Computed values

When Fe at the Σ9 (114)[1-10] symmetric tilt grain boundary in bcc Mo (substituting for Mo 1.9 Å from the boundary plane, one solute atom per 0.84 nm²) is calculated with r²SCAN (remark: this method missed its lab check), the E_seg relative to a substitutional site in bulk Mo (negative if bound) is -0.13 eV.

When the loss of H⁺ and 2 H2O from [VO(C2H5NO2)(OH)2(H2O)2]⁺ in water to give [VO2(C2H4NO2)(H2O)] (ligand, in any protonation state: glycinate) is calculated with ωB97M-V/SMD//B3LYP-D4 with 12 explicit outer waters plus a DLPNO-CCSD(T) correction found without them (remark: the same calculation in ωB97M-V/SMD missed its lab check; the method's mean absolute error on like measurements is 1.9 log units), the −log₁₀ K_a (T = 25 °C) is -3.8.

When the reaction HfCp(NMe2)3 → Hf(C5H5)(NMe2)2* + NMe2* (opening one of the surface's Si-O bonds; HfCp(NMe2)3 = (cyclopentadienyl)tris(dimethylamido)hafnium) on amorphous SiO2 with 4.1 × 10¹⁴ F atoms/cm² (lateral cell area 1.45 nm², under 10 Pa of gas) is calculated with transition-state theory on ωB97M-V//r2SCAN+rVV10 (remark: r2SCAN+rVV10 missed its lab check on sticking probabilities; one patch of a glass that a learned potential made; the product can fall back, so it assumes a further step that takes 1 s; the slab has a lower form; with estimated vibrations), the log₁₀ of the net reaction rate per surface site (s⁻¹) at 150 °C, side reactions ignored is 1.0, the log₁₀ of the net reaction rate per surface site (s⁻¹) at 250 °C, side reactions ignored is -2.7, the log₁₀ of the net reaction rate per surface site (s⁻¹) at 350 °C, side reactions ignored is -5.1 and the log₁₀ of the net reaction rate per surface site (s⁻¹) at 450 °C, side reactions ignored is -6.9.

We ran ωB97M-V//ωB97X-D3(BJ) on the gas-phase dissociation MgCp(SMe)⁻ → MgCp + SMe⁻ (remark: not checked against measurements) and found that its 0 K dissociation energy is 1.71 eV.